DFT results

* Sn$_4$AuFe$_6$ in #166: PBE density of states within about 0.4 eV of the Fermi energy 0.644 states/eV per atom, spin polarization near the Fermi level -29.38 %, highest spin magnetic moment among all atomic sites 2.137 μ_B
* CoCuO$_2$ in #123: PBEsol (remark: not the ground state; doubtful) density of states within about 0.4 eV of the Fermi energy 1.129 states/eV per atom
* lautite (CuAsS) in Pnma: PBE density of states within about 0.4 eV of the Fermi energy 0.096 states/eV per atom
* ordered W$_{0.375}$Mo$_{0.625}$N in #8: r2SCAN density of states within about 0.4 eV of the Fermi energy 0.348 states/eV per atom
* Sn7Si5 in P3m1, at 0.5 GPa: PBE density of states within about 0.4 eV of the Fermi energy 0.189 states/eV per atom
* Zr10SiAsSb6 in P-31m, -1% uniaxial strain along [0001]: LDA density of states within about 0.4 eV of the Fermi energy 0.491 states/eV per atom, E$_{strained}$ − E$_{unstrained}$ 1.156 meV atom⁻¹, tension-positive uniaxial stress -1.915 GPa
* Re$_3$WS$_3$Se$_5$ in #6: r2SCAN+rVV10 density of states within about 0.4 eV of the Fermi energy 0.335 states/eV per atom
* In6GaP5As2 in I4mm, +0.8% biaxial strain in the (001) plane: r2SCAN (remark: doubtful: the average over energy may be far from the value at the Fermi level itself, and can even change the other way) density of states within about 0.4 eV of the Fermi energy 0.415 states/eV per atom